Compound	Space group	Theory	Bulk modulus B [GPa]	measured
NiTi₂S₄	C2/m	DFT (r2SCAN)	79	-
V2AuAl	P4/mmm	DFT (r2SCAN)	145	-
Ti4VN5	C2/m	DFT (r2SCAN)	285	-
Rh₂O₃	Pbca	DFT (r2SCAN)	258	-
LiTiP₂O₇	P2₁	r2SCAN+U	68	-
Y₂NiGa₈	P4/mmm	DFT (r2SCAN)	84	-
Sc₃GaO	Pm3̄m	DFT (r2SCAN)	113	-
LaPO4	P21/c	DFT (r2SCAN)	116	bulk modulus = 99 GPa (monazite)
RbLiSO₄	P2₁/c	DFT (r2SCAN)	34	-
Hf4C2AsS	P-6m2	DFT (r2SCAN)	182	-
Sr2GaIrO6	P21/c	DFT (r2SCAN)	177	-
Ti₄AuSnN₂	P6̄m2	DFT (r2SCAN)	174	-
Ca₈In₂Bi	C2/m	DFT (r2SCAN)	25	-
TiNbIn₂	P4/mmm	DFT (r2SCAN)	108	-
Y₂Ag₃Zn	Pmm2	DFT (r2SCAN)	72	-
Mn3Fe2RhAs3	Amm2	DFT (r2SCAN)	136	-